First-principles data

formula; case; theory; remark; result
the reaction ZnI* → Zn* + I* on Mo(110); -; harmonic transition-state theory on r²SCAN+rVV10//rev-vdW-DF2; "the same calculation in rev-vdW-DF2 missed its lab check on barriers; a bond is so stretched that an adsorbate may be little more than its pieces; the path may rise further; the barrier may be far too high, as the path may not begin at the reactant's lowest pose; the path may not begin at the reactant's pose; only an estimate, as no saddle converged"; "lg(k_fwd/s⁻¹) at 200 °C 2.7; lg(k_fwd/s⁻¹) at 300 °C 4.3; lg(k_fwd/s⁻¹) at 400 °C 5.5"
the reaction HCl* → Cl* + H* on Ru(0001) precovered with 7.9 Cl per nm²; 1.02 nm² cell; harmonic transition-state theory on optB88-vdW//rev-vdW-DF2; the same calculation in rev-vdW-DF2 missed its lab check on clean surfaces' barriers; "lg(k_fwd/s⁻¹) at 200 °C 7.7; lg(k_fwd/s⁻¹) at 300 °C 8.5; lg(k_fwd/s⁻¹) at 400 °C 9.0; log10 of the reverse rate coefficient in s⁻¹ per surface site at 300 °C, for unit coverages of the reacting species 8.7; log10(s_r) at 300 °C, with s_r the reactive sticking coefficient without blocking by the layer -4.0"
cyclo[C(CH2CH3)CH2CH2CH2CH2]* + * → cyclo[C(CH2CH3)CH2CH2CH2CH]* + H* over Rh(111); -; harmonic transition-state theory on rev-vdW-DF2; this method missed its lab check on barriers; "lg(k_fwd/s⁻¹) at 200 °C 10.6; lg(k_fwd/s⁻¹) at 300 °C 11.0; lg(k_fwd/s⁻¹) at 400 °C 11.2; log10 of the reverse rate coefficient in s⁻¹ per surface site at 300 °C, for unit coverages of the reacting species 5.7"
the reaction CNH2* → NH2* + C* on Ir(111); -; harmonic transition-state theory on rev-vdW-DF2; this method missed its lab check on barriers; "lg(k_fwd/s⁻¹) at 200 °C -6.2; lg(k_fwd/s⁻¹) at 300 °C -2.9; lg(k_fwd/s⁻¹) at 400 °C -0.6; log10 of the reverse rate coefficient in s⁻¹ per surface site at 300 °C, for unit coverages of the reacting species 1.8"
loss of one H atom from adsorbed Mo(OH) to the surface, forming MoO* and H*, on Si-terminated MoSi2(112) in the tetragonal phase; -; harmonic transition-state theory on rev-vdW-DF2; this method missed its lab check on barriers; "lg(k_fwd/s⁻¹) at 200 °C -0.4; lg(k_fwd/s⁻¹) at 300 °C 1.8; lg(k_fwd/s⁻¹) at 400 °C 3.4; log10 of the reverse rate coefficient in s⁻¹ per surface site at 300 °C, for unit coverages of the reacting species -0.6"